Task: estimate the DFT (PBEsol) result for Zr₂VW in R3̄m.
Answer: elastic constant C33 199.6 GPa, elastic constant C44 39.58 GPa, highest zone-centre vibration of the computed cell 205.7 cm⁻¹, largest spin moment on one atom 1.922 μB, Poisson's ratio (Hill average) 0.373 and longitudinal speed of sound in a polycrystal 4.533 km/s

Task: estimate the PET-OMAD-S (machine-learned potential) result for ZrVSi in P4/nmm.
Answer: formation energy -0.8 eV per atom

Task: estimate the MACE-MPA-0 (machine-learned potential) result for Li2AgPS4 in I-42m.
Answer: formation energy -0.7 eV per atom

Task: estimate the DFT (r2SCAN) result for RbAu3Te2 in P-3m1.
Answer: formation energy -0.4 eV per atom

Task: estimate the DFT (r2SCAN) result for In₂Sc₅TiAg₄ in I4/mmm.
Answer: magnetic moment 0.2 μB per atom

Task: estimate the DFT (r2SCAN) result for BaHSCl in P6₃mc (remark: without LO-TO splitting).
Answer: highest zone-center phonon 2712 cm⁻¹

Task: estimate the r²SCAN-L result for B₂NP in P4̄m2 (P = 2 GPa).
Answer: volume 9 Å³ per atom

Task: estimate the DFT (PBEsol) result for SnSi₃CGe₃ in Pmm2.
Answer: formation energy 0.2 eV per atom